Calculated properties

clean W(110) surface, bis(ethylcyclopentadienyl)ruthenium adsorbed, 1.13 nm² cell | r2SCAN+rVV10 (remark: crowded by its periodic images; the adsorbed molecule has a nearly broken bond) | shortest distance from the molecule's Ru to the surface's W: 2.47 angstrom | shortest distance from the molecule's C to the surface's W: 2.15 angstrom | largest relative Ru–C bond length change (elongation) in the adsorbed molecule: 53 % | Bader net charge of the adsorbate: -2.19 e